Computed values

formula; symmetry; functional; remark; effective mass of electrons [m₀]
In₂Ga₅P₇; R3m, No. 160; LDA; -; 0.15
Na2PtS2; Immm; mBJ; doubtful; 0.55
La2TaVO8; I-4m2; r2SCAN; -; 1.72
La₃YSe₆; P3m1, No. 156; PBEsol; doubtful; 0.65
NaZnSeH; R3̄m, No. 166; vdW-DF3-opt2; -; 0.17
ordered PbHf₀.₅Ti₀.₅O₃; R3, No. 146; PBEsol; -; 1.18
BaSrPF; P4/nmm, No. 129; r2SCAN; -; 0.69
Hf₃SSe₅; R3, No. 146; optB88-vdW; -; 0.48
KGaTe₂; I4/mcm, No. 140; BEEF-vdW; -; 0.30
Na₂WO₂F₄; C2/m, No. 12; PBEsol; doubtful; 5.76
MgCdZnSe₃; P3m1, No. 156; PBEsol+D3(BJ); -; 0.10
ordered TiSnTe₁.₅S₀.₅Se₂; P1, No. 1; TASK; -; 0.62